Computed values

Within LAK on r2SCAN geometries, a Zn atom (bonded to 4 O; to 5 O without the defect; 3.91 Å from the defect) at an O vacancy (charge 0; the missing O was bonded to 1 In, 1 Ga and 2 Zn; nearest metals Zn at 1.8 Å, Ga at 1.9 Å, In at 2.0 Å, Zn at 2.5 Å and Zn at 3.7 Å) in a-InGaZnO₄ cooled at a rate of 270 × 10¹² K/s (remark: such values missed their lab check; a learned potential made the glass) is found to have a ⁶⁷Zn NQCC (C_Q) of 28.1 MHz.